## ZnTe (space group Pmmn), (010) surface, 13.2 Å film
r2SCAN results
IP: 5.29 eV
measured: ZnTe (phase not stated): ionisation energy 5.76 eV (photothreshold)

## Ba2Bi2Sn (100) (space group Cmc21), 7.0 Å film
HISS results
remark: doubtful
IP: 3.07 eV

## BrCsF2Sn (010) (space group Cm), 10.7 Å film
BEEF-vdW results
IP: 5.87 eV

## ClLiO2 (space group P42/ncm), 2D sheet, 1 layer
PBEsol+D3(BJ) results
IP: 4.43 eV

## Ga2S3, Co substitutional on Ga (Co_Ga) (6-fold site) in a sheet, 1 in 16
r2SCAN+rVV10 results
remark: doubtful
IP: 6.86 eV

## Hg2Zn2S3Se (space group Cm), (010) surface, 8.0 Å film
PBEsol results
IP: 5.83 eV

## O2SnZn (010) (space group Pm), 11.9 Å film
HSE06 results
IP: 4.71 eV

## As3B5PSb (11-20) (space group R3m), 3.4 Å film
LDA results
IP: 5.55 eV

## Fr3OI (space group P63/mmc), (10-10) surface, 21.1 Å film
r2SCAN results
IP: 3.27 eV

## FrLuSe2, thin film exposing the (11-20) face, about 8 Å thick (on the ordered crystal's own axes), with Tl for the outermost Fr
HSEsol results
IP: 5.53 eV

## In3Ga2P2Sb3 (space group R3m), (11-20) surface, 8.6 Å film
r2SCAN results
IP: 4.99 eV

## AlGe2InSr (11-20) (space group P3m1), 8.7 Å film
PBEsol results
IP: 3.64 eV

## OsTe2, thin film exposing the (010) face, about 13 Å thick, with Se for the outermost Te
PBEsol results
IP: 4.88 eV

## F6LiRbRu (11-20) (space group P312), 7.9 Å film
PBEsol results
IP: 6.03 eV

## Mo2S3Se, 2D sheet
r2SCAN results
remark: doubtful
IP: 6.14 eV

## K2CaSn2S4 (space group C2/m), (010) surface, 6.0 Å film
PBEsol results
IP: 4.26 eV